| Formula | Space group | Case | Theory | Mean outward shift of the defect site's first shell of neighbours [Å] | Largest shift of a host atom [Å] |
|---|---|---|---|---|---|
| CoNi₂Si₆ | #71 | neutral vacancy on the silicon sublattice (V_Si) (next to 2 Co and 2 Ni), 36-atom cell | DFT-PBEsol | 0.002 | 0.042 |
| YScTa2O8 | P2 | neutral O vacancy (next to 1 Sc, 1 Ta and 1 Y), 24-atom cell | DFT-PBEsol | -0.029 | 0.182 |
| Ba₂WReO₆ | #225 | neutral vacancy on the barium sublattice (V_Ba), 30-atom cell | DFT-PBEsol | 0.011 | 0.107 |
| chalcopyrite magnesium silicon diphosphide | #122 | neutral vacancy on the phosphorus sublattice (V_P), 32-atom cell | DFT-PBE | -0.163 | 0.270 |
| Nb₂MoSi₆ | #21 | neutral vacancy on the niobium sublattice (V_Nb), 36-atom cell | DFT-r2SCAN | -0.088 | 0.168 |
| GaAlO₃ | #155 | neutral aluminum on the gallium site (Al_Ga), 40-atom cell | DFT-PBEsol | -0.052 | 0.064 |
| LaNi₂Ge₂ | #139 | neutral vacancy on the nickel sublattice (V_Ni), 25-atom cell | DFT-PBEsol | -0.069 | 0.107 |
| ordered Ge₀.₃₇₅Si₀.₆₂₅ | #156 | neutral vacancy on the silicon sublattice (V_Si) (site 4 of 5), 32-atom cell | DFT-PBE | -0.088 | 0.240 |
| CsCl-type ruthenium monoaluminide | - | neutral vacancy on the aluminum sublattice (V_Al), 32-atom cell | DFT-r2SCAN | -0.075 | 0.075 |
| Ga₃Al₃PSb₅ | #156 | neutral vacancy on the gallium sublattice (V_Ga) (site 2 of 3), 36-atom cell | DFT (LDA) | -0.391 | 0.412 |
| Co₂AlO₄ | #74 | neutral cobalt on the aluminum site (Co_Al), 28-atom cell | DFT-PBE | 0.017 | 0.027 |
| SiGe | Pmma | neutral Ge vacancy, 32-atom cell | DFT-PBE | -0.289 | 0.441 |
| WMoS3Te | P3m1 | neutral Te vacancy, 24-atom cell | rev-vdW-DF2 | -0.069 | 0.091 |
| In4PAs2Sb | R3m | neutral P-on-Sb antisite, 32-atom cell | DFT-PBEsol | -0.179 | 0.219 |
| ordered MgS₀.₂₅Te₀.₇₅ | #156 | neutral vacancy on the magnesium sublattice (V_Mg) (site 3 of 4), 32-atom cell | DFT-PBE | -0.136 | 0.177 |
| WMoS₂Te₂ | #156 | neutral vacancy on the molybdenum sublattice (V_Mo) (next to 3 S and 3 Te), 36-atom cell | PBE+D3(BJ) | -0.037 | 0.202 |
| Ac₃In | #194 | neutral vacancy on the actinium sublattice (V_Ac), 24-atom cell | DFT-r2SCAN | -0.116 | 0.443 |
| SrAg₄CdO₄ | #5 | neutral vacancy on the silver sublattice (V_Ag) (site 1 of 2), 30-atom cell | DFT-PBE | 0.294 | 0.707 |
| InGa3TeSe3 | P3m1 | neutral Te-on-Ga antisite (site 2 of 3), under +2% of biaxial strain in the (0001) plane (on the ordered crystal's own axes), 32-atom cell | PBE+D3(BJ) | 0.275 | 0.974 |
| SrCaSTe | #160 | neutral sulfur on the tellurium site (S_Te), 28-atom cell | DFT-PBE | -0.165 | 0.199 |
| CaZn₂P₂ | #164 | neutral vacancy on the zinc sublattice (V_Zn), 30-atom cell | DFT-PBEsol | -0.004 | 0.115 |
| ZrWS₂ | #25 | neutral vacancy on the sulfur sublattice (V_S) (next to 4 W and 2 Zr), 32-atom cell | DFT-PBE | 0.004 | 0.087 |
| ordered In₀.₅Al₀.₅As | #1 | neutral vacancy on the indium sublattice (V_In) (site 2 of 3), 24-atom cell | DFT-r2SCAN | -0.248 | 0.312 |
| Ga3Se2S | Cm | neutral Ga vacancy (site 6 of 6), 36-atom cell | PBE+D3(BJ) | -0.303 | 1.195 |
| Ga5P3AsSb | Cm | neutral P vacancy (site 3 of 3), 30-atom cell | DFT-r2SCAN | -0.190 | 0.579 |
| B11 TiAu | P4/nmm | neutral Au vacancy, 32-atom cell | DFT-PBE | -0.037 | 0.069 |
| SrHfSb₂Te₂ | #99 | neutral hafnium on the antimony site (Hf_Sb), 24-atom cell | DFT-r2SCAN | 0.045 | 0.555 |
| D03 trimanganese silicide | - | neutral vacancy on the manganese sublattice (V_Mn) (next to 8 Mn), 32-atom cell | DFT-PBE | -0.099 | 0.099 |
| ordered Cs₀.₅K₀.₅Cl | #11 | neutral cesium on the potassium site (Cs_K), 32-atom cell | DFT-PBEsol | 0.167 | 0.237 |
| AgTaO₃ (silver tantalate) | #167 | neutral tantalum on the silver site (Ta_Ag), 30-atom cell | DFT-PBE | -0.374 | 0.644 |
| MoSSe | #187 | neutral vacancy on the molybdenum sublattice (V_Mo) (next to 6 Se), 24-atom cell | rev-vdW-DF2 | -0.080 | 0.081 |
| Mg4GeSiO8 | I-4 | neutral Mg vacancy, 28-atom cell | DFT-PBEsol | 0.233 | 0.386 |